crystal  space group  system  method  remark  result
4H-zinc monosulfide  -  Zn-site As (site 2 of 2), 1 in 16  PBEsol+D3  -  net spin moment of the cell 1 μB; largest spin moment on one atom 0.245 μB
benitoite-type BaSi<sub>4</sub>O<sub>9</sub>  -  Si-site Au (6-fold site), 1 in 8  mTASK  -  net spin moment of the cell 0.995 μB; largest spin moment on one atom 0.428 μB
Al<sub>2</sub>MgGeO<sub>6</sub>  #15  Mg-site Au, 1 in 4  mBJ  -  net spin moment of the cell 1 μB; largest spin moment on one atom 0.596 μB
Al<sub>3</sub>Ga<sub>4</sub>N<sub>3</sub>P<sub>4</sub>  #8  N-site C (next to 4 Al), 1 in 9  HSE  doubtful  net spin moment of the cell 0.000 μB; largest spin moment on one atom 0.058 μB
sodium aurate  #63  Au-site Co, 1 in 8  GGA-PBEsol  -  net spin moment of the cell 2 μB; largest spin moment on one atom 1.446 μB
Ga<sub>4</sub>CaO<sub>7</sub>  #15  Ga-site vanadium (site 2 of 2), 1 in 8  r²SCAN  -  net spin moment of the cell 2 μB; largest spin moment on one atom 1.527 μB
CsNaPH  P3m1  Mg substituting for Na, 1 in 9  GGA-PBEsol  -  net spin moment of the cell 0.926 μB
Zn<sub>2</sub>CdMgSe<sub>4</sub>  #156  Zn-site In (site 1 of 2), 1 in 8  GGA-PBEsol  doubtful: the moment doesn't fit the electron count, so bands are partly filled on this k-mesh  net spin moment of the cell 0.555 μB; largest spin moment on one atom 0.118 μB
Be2H3BO5  P1  neutral Be vacancy (site 1 of 2), 33-atom cell  PBEsol+SOC  -  net spin moment of the cell 2 μB; largest spin moment on one atom 0.409 μB; largest orbital moment on one atom, in size 0.002 μB
BaO  P42/mnm  La substituting for Ba, 1 in 16  r²SCAN  doubtful  net spin moment of the cell 0.250 μB; largest spin moment on one atom 0.006 μB
Co2NiCu3Al6  P1  Li substituting for Cu (site 2 of 3), 1 in 9  GGA-PBEsol  doubtful  net spin moment of the cell 0.327 μB
Pd<sub>2</sub>GdO<sub>4</sub>  #88  neutral C interstitial defect, 28-atom cell  HSE  doubtful: the cells may be in different spin or electronic states, so their differences needn't come from the stated change  net spin moment of the cell 26 μB
In<sub>4</sub>P<sub>3</sub>Sb  #25  neutral Sb vacancy, 32-atom cell  r²SCAN  -  net spin moment of the cell 1 μB
AlInN<sub>2</sub>  #160  neutral N vacancy (next to 4 In), 32-atom cell  DFT-LDA  doubtful  net spin moment of the cell 0.051 μB; largest spin moment on one atom 0.005 μB
NiSrK<sub>2</sub>N<sub>6</sub>O<sub>12</sub>  #202  neutral N vacancy, 44-atom cell  GGA-PBEsol  -  net spin moment of the cell 5.001 μB; largest spin moment on one atom 1.335 μB
AlNa<sub>3</sub>As<sub>2</sub>  #72  As-site Se, 1 in 16  optB88-vdW  doubtful: the moment doesn't fit the electron count, so bands are partly filled on this k-mesh  net spin moment of the cell 0.656 μB; largest spin moment on one atom 0.022 μB